Sn2SiGeO8 (Immm) was studied in HSE06 (remark: doubtful: it includes the strain energy of another functional's geometry), where its ΔH_mix relative to SnSiO4 (Cmmm) and SnGeO4 (Cmmm) equals 3.315 meV/atom.